{"compound": "S₂SeZn₃", "space_group": "Cc, no. 9", "method": "DFT (r2SCAN)", "hole polaron effective mass [m₀]": 0.86}
{"compound": "CaTm2S4", "space_group": "Pnma", "method": "DFT (r2SCAN)", "hole polaron effective mass [m₀]": 1.3}
{"compound": "Bi₄MgO₈", "space_group": "P-1, no. 2", "method": "DFT (r2SCAN)", "hole polaron effective mass [m₀]": 2.9}
{"compound": "CaSe₃Sr₂", "space_group": "P-3m1, no. 164", "method": "r2SCAN+rVV10 and r2SCAN", "hole polaron effective mass [m₀]": 1.1}
{"compound": "AlInO₄Zn", "space_group": "Cmcm, no. 63", "method": "DFT (r2SCAN)", "hole polaron effective mass [m₀]": 6.4}
{"compound": "I-Cu₂Se₄W", "method": "r2SCAN+rVV10 and r2SCAN", "hole polaron effective mass [m₀]": 0.98}
{"compound": "HfRh₂Sb₂Zr", "space_group": "R3m, no. 160", "method": "DFT (r2SCAN)", "hole polaron effective mass [m₀]": 0.54}
{"compound": "BiCuO₂", "space_group": "Immm, no. 71", "method": "DFT (r2SCAN)", "hole polaron effective mass [m₀]": 3.2}
{"compound": "InLaS₃", "space_group": "Pnma, no. 62", "method": "DFT (r2SCAN)", "hole polaron effective mass [m₀]": 2.1}
{"compound": "Mg2SnSiP4", "space_group": "I-4", "method": "DFT (r2SCAN)", "hole polaron effective mass [m₀]": 0.83}
{"compound": "Ba₂N₃Nb", "space_group": "C2/c, no. 15", "method": "DFT (r2SCAN)", "hole polaron effective mass [m₀]": 4.1}
{"compound": "NbO₄Sc", "space_group": "I4₁/a, no. 88", "method": "DFT (r2SCAN)", "hole polaron effective mass [m₀]": 6.3}
{"compound": "AgCuIn₂S₄", "space_group": "I-42m, no. 121", "method": "DFT (r2SCAN)", "hole polaron effective mass [m₀]": 0.89}
{"compound": "Ga₂MgSe₂Te₂", "space_group": "C2, no. 5", "method": "r2SCAN+rVV10 and r2SCAN", "hole polaron effective mass [m₀]": 0.51}
{"compound": "AgIn₃P₂Te₂", "space_group": "P-4m2, no. 115", "method": "r2SCAN+rVV10 and r2SCAN", "hole polaron effective mass [m₀]": 0.46}
{"compound": "AlAs₃Ca₃", "space_group": "Pnma, no. 62", "method": "DFT (r2SCAN)", "hole polaron effective mass [m₀]": 0.67}